Calculated properties

compound, symmetry, theory, result
LaAuAs, P3m1, HISS+SOC, density of states within about 0.2 eV of the Fermi energy 0.469 states/eV per atom; Fermi velocity averaged over the Fermi surface 4.965 10⁵ m/s
K₂NaI₂Br, "Immm, No. 71", DFT-PBEsol, volume 37 Å³ per atom